DFT results

formula	system	functional	remark	initial-state In 1s binding-energy shift (relative to its element's mean in the defect-free film) [eV]	initial-state In 1s binding-energy shift (relative to the same atom without the defect) [eV]
amorphous In-Zn-O with In:Zn = 5:1	In atom (bonded to 6 O; 3.97 Å from the defect) at interstitial H (charge -1; as H on metal; nearest metals In at 1.8 Å, In at 2.3 Å, In at 2.5 Å, In at 3.1 Å and In at 3.1 Å)	r²SCAN	not checked against measurements; a learned potential made the glass; usually not the lowest form at this charge; includes a lasting rearrangement of the glass; without the cell's charged background, about 0.2 eV higher per unit of positive charge; with the core hole its sign may differ	-0.05	-0.10
amorphous In-Zn-O with In:Zn = 2:1	In atom (bonded to 5 O; 3.56 Å from the defect) at interstitial H (charge +1; as a hydroxyl; nearest metals In at 2.6 Å, In at 2.6 Å, In at 2.6 Å, In at 2.7 Å and Zn at 2.8 Å)	r²SCAN	not checked against measurements; a learned potential made the glass; includes a lasting rearrangement of the glass; without the cell's charged background, about 0.2 eV higher per unit of positive charge; with the core hole its sign may differ	0.12	0.00